ωB97X-D3(BJ) predicts that the transition state of the gas-phase protolysis Ru(C2H5)Cp(CO)2 + CH3SH → Ru(CH3S)Cp(CO)2 + C2H6 (S = 0 pathway) has a Ru···C separation in the bond undergoing cleavage of 2.37 angstrom, a MBO(Ru–C) for the breaking bond of 0.53, a H···S separation in the bond undergoing cleavage of 1.95 angstrom, a MBO(H–S) for the breaking bond of 0.42, a d(Ru–S) of the forming bond of 3.51 angstrom and a Ru–S Mayer bond order (forming bond) of 0.07.
ωB97X-D3(BJ) predicts that the gas-phase protolysis Ru(CH3)Cp(CO)2 + HCl → Ru(CH3)Cl(CO)2 + CpH has a reacting Ru-C bond length in reactant 1 of 2.25 angstrom, a Mayer bond order of the reacting Ru-C bond in the first reactant of 1.84, a Hirshfeld partial charge on the Ru atom of the first reactant of 0.33 e, a d(H–Cl) of the reacting bond in the second reactant of 1.28 angstrom and a Mayer bond order of the reacting H-Cl bond in the second reactant of 0.99.
ωB97X-D3(BJ) gives the reactant complex of the gas-phase reaction Ru(dmpd)2 + C6H5OH → Ru(OC6H5)(dmpd) + Hdmpd (singlet; second reactant: a molecular model of a phenolic hydroxyl; surface modeled: an oxidised carbon mask, or a resist; Hdmpd: 2,4-dimethyl-1,3-pentadiene, dmpd: 2,4-dimethylpentadienyl) an interatomic distance R(Ru-C) for the bond cleaved during the reaction of 2.16 angstrom, a Mayer bond order of the Ru–C bond broken in the reaction of 2.83, an interatomic distance R(H-O) for the bond cleaved during the reaction of 0.98 angstrom, a Mayer bond order of the H–O bond broken in the reaction of 0.88, a separation of the ruthenium and oxygen atoms between which the reaction forms a bond of 3.73 angstrom and a bond order (Mayer) of the Ru–O bond formed on going from reactants to products of 0.00.
ωB97X-V gives the transition state of the gas-phase ligand exchange Ru(C2H5)Cp(CO)2 + Al(CH3)3 → Ru(C2H5)(CH3)(CO)2 + Al(CH3)2Cp (2-step reaction in the singlet state, step 1) an interatomic distance R(Ru-C) for the bond cleaved during the reaction of 2.32 angstrom, a Mayer bond order of the Ru–C bond broken in the reaction of 1.08, an interatomic distance R(Al-C) for the bond cleaved during the reaction of 2.00 angstrom, a Mayer bond order of the Al–C bond broken in the reaction of 0.93, a separation of the ruthenium and carbon atoms between which the reaction forms a bond of 2.79 angstrom and a bond order (Mayer) of the Ru–C bond formed on going from reactants to products of 0.16.